Simulation summary

## In₃P₂Sb(100) surface [I4̄m2, tetragonal], 4.4 Å thick film
DFT-PBE results
electron affinity: 3.71 eV